formula & space group & case & method & remark & (0/-) level relative to the valence band maximum [eV] & (0/-) level's depth below the conduction band minimum [eV] \\
\hline
rutile GeO$_2$ & P4$_2$/mnm, #136 & V$_{Ge}$ center, M$_{tot}$ = 2 μ_B at q = 0, M$_{tot}$ = 1 μ_B at q = -1 & r2SCAN meta-GGA & the same atoms are lower as another defect; the spin is unsure; this method missed its lab check & 0.88 & 1.62 \\